DFT results

Calculations on WCl₅ on clean Al(111) (molecular adsorption, coverage 0.91 nm⁻²) with rev-vdW-DF2 yield a minimum W-Al distance between adsorbate W and surface Al of 2.62 angstrom.